Computed values

We ran r²SCAN on In3Ga2As2Sb3 (C2) and found that its lattice parameter a is 6.192 Å, its length of lattice vector b is 31.25 Å and its unit-cell parameter c is 4.376 Å.

When Sb substituting for S (site 5 of 10) in Ta2NbMo2S10 (P1) (1 in 20) is calculated with r2SCAN+D3(BJ), the lattice parameter a is 3.245 Å, the length of lattice vector b is 6.415 Å, the unit-cell parameter c is 14.29 Å and the volume change per atom is 0.833 %.

We ran r²SCAN on La3PdAl3Si2 (P31m) and found that its lattice parameter a is 7.217 Å and its unit-cell parameter c is 4.452 Å.

We ran r²SCAN on TaW4MoN6 (P3m1) and found that its lattice parameter a is 2.948 Å and its unit-cell parameter c is 18.97 Å.

We ran r²SCAN on an In substitutional on Hg in Cu2HgSnS2Te2 (Fmm2) (1 of 4 replaced) and found that its lattice parameter a is 8.506 Å, its length of lattice vector b is 8.364 Å, its unit-cell parameter c is 11.60 Å, its mean dopant-site bond length (CN = 4) is 2.665 Å and its volume change per atom is 0.641 %.

We ran r²SCAN on a W substitutional on Zr in ZrS (P4/nmm) (dopant: W, 5%) and found that its lattice parameter a is 3.585 Å, its unit-cell parameter c is 5.665 Å, its mean dopant-site bond length (CN = 6) is 2.641 Å and its volume change per atom is 1.031 %.

When HfZrTiPd4As4 (P1) is calculated with r²SCAN, the lattice parameter a is 3.866 Å, the length of lattice vector b is 6.511 Å and the unit-cell parameter c is 7.670 Å.

When a (10-11) film of Ti2Ta (about 9 Å thick) is calculated with PBEsol, the lattice parameter a is 4.611 Å, the length of lattice vector b is 9.704 Å, the average nearest-neighbor distance is 2.652 Å and the thickness excluding van der Waals radii is 6.759 Å.

We ran r2SCAN+rVV10 on Ca substituting for Nb (site 2 of 2) in NbSe2 (P63/mmc) (1 in 12) and found that its lattice parameter a is 3.535 Å, its unit-cell parameter c is 25.02 Å, its mean dopant-site bond length (CN = 6) is 2.830 Å and its volume change per atom is 2.908 %.

When a Pb substitutional on Sn in La2Pt3Al4Sn (P-4m2) (1 of 4 replaced) is calculated with r²SCAN, the lattice parameter a is 4.392 Å, the unit-cell parameter c is 10.62 Å, the mean dopant-site bond length (CN = 4) is 2.721 Å and the volume change per atom is 0.425 %.

When Ga7P4As3 (Cm) is calculated with r²SCAN, the lattice parameter a is 17.07 Å, the length of lattice vector b is 3.921 Å and the unit-cell parameter c is 9.597 Å.

When NbAgGe2 (P4/nmm) is calculated with r²SCAN, the lattice parameter a is 3.753 Å, the unit-cell parameter c is 9.532 Å, the ρ is 8.558 g/cm³, the average nearest-neighbor distance is 2.702 Å and the mean bond length at the Nb site for 12-fold coordination is 2.946 Å.